Calculations on a freestanding (100)-oriented nonpolar Pbcn HfO2 thin film with a thickness of 6 cation layers (indexing cell 4.9 × 5.7 × 5.2 Å, biaxial strain: +1.5%, adsorbates: none) with one-shot HSE06 on r²SCAN+rVV10 orbitals and geometries (remark: not checked against measurements; the k-mesh can miss a band edge) yield an EA (bulk band edge, mean of both faces) of 2.50 eV.

With HSE06 on r²SCAN+rVV10 geometries, we obtain for a free-standing (110) film of 6 cation layers cut from tetragonal (P42/nmc) ZrO2 (indexed on a 3.6 × 3.6 × 5.2 Å cell, at +1.5% biaxial strain, bare, held to its symmetry) (remark: not checked against measurements; keeps its phase only while its symmetry is held; the k-mesh can miss a band edge) an EA (bulk band edge, mean of both faces) of 3.02 eV.

Calculations on a Pca2_1 Hf0.5Zr0.5O2 (101) slab in vacuum (8 cation layers) (polar axis along c, alternating Hf/Zr layers, 1 OH⁻ added to the positive face and 1 H⁺ to the negative face per 1×2 cell (74 Å²)) with one-shot HSE06 on r²SCAN+rVV10 orbitals and geometries (remark: not checked against measurements; sensitive to the arrangement of H; the k-mesh can miss a band edge) yield an electron affinity (EA) based on the bulk conduction band edge, on the face with positive polarisation charge of 1.21 eV and a depth of the bulk conduction band minimum below the vacuum level of the negative polar face of 1.90 eV.